First-principles data

optB88-vdW//rev-vdW-DF2 gives H* on Cl-precovered, Al/Rh-terminated RhAl(110) (6.9 Cl/nm²) (1.01 nm² surface supercell) (remark: the same calculation in rev-vdW-DF2 missed its lab check on clean surfaces) a ΔEf (vs. H2(g)) of -0.25 eV and an adsorption energy relative to that on the clean surface (positive = destabilized) of 0.19 eV.